We ran HSE06 hybrid DFT on Ca3PSb [Pmmn] and found that its calculated VBM–CBM gap is 1.32 eV.
We ran PBEsol+D3 on K5AgO2Se [P4/mmm] (+1% [001] uniaxial strain) and found that its electron effective mass is 0.46 m0.
We ran r2SCAN+rVV10 on MnB4 (manganese tetraboride) [Pnnm] (+2.25% [100] uniaxial strain) and found that its net spin moment is 0.13 μ_B/atom.
We ran PET-OMAD-S (machine-learned potential) on Ta8Ru [I4/mmm] and found that its VRH shear modulus G is 55.36 GPa, its E_Hill is 151.7 GPa, its elastic constant C11 is 266.0 GPa, its elastic constant C12 is 157.5 GPa, its elastic constant C13 is 157.3 GPa and its elastic constant C33 is 271.7 GPa.